1. a free-standing (111) film of 8 cation layers cut from non-polar orthorhombic (Pbcn) HfO2, indexed on a 4.9 × 5.7 × 5.2 Å cell, bare: LDA on r²SCAN+rVV10 geometries (remark: not checked against measurements; it may have no barrier to the lower form; only metastable) surface formation energy (mean of both faces) 1.6 J m-2, ΔE vs. bulk monoclinic (P21/c) 480.4 meV per cation, absolute electrostatic potential energy difference between the vacuum regions on either side of the slab 0.00 eV